{"compound": "reaction Ir(acac)(CO)2* + H* → Ir(CO)2* + Hacac* on Al/Ir-terminated IrAl(110)", "system": "Hacac: acetylacetone (enol), acac: acetylacetonate", "method": "rev-vdW-DF2", "remark": "the saddle is only one stage's, and another may be higher; DFT didn't follow the whole path", "transition-state Ir–O bond length for the bond being broken [Å]": 2.19, "forming O-H bond distance at the TS [Å]": 1.29, "TS imaginary mode frequency with a frozen slab (absolute value) [cm⁻¹]": 1301, "net Bader charge on the adsorbate in the activated complex [e]": -1.30, "zero-point energy contribution to the forward activation barrier [eV]": -0.09}